## TiVGa5 in #26
TPSS results
density of states within about 0.4 eV of the Fermi level: 0.490 states/eV per atom

## YLuTa2O8 in #5, +3% strain along [010], no Poisson relaxation
r²SCAN results
calculated smallest direct gap: 4.778 eV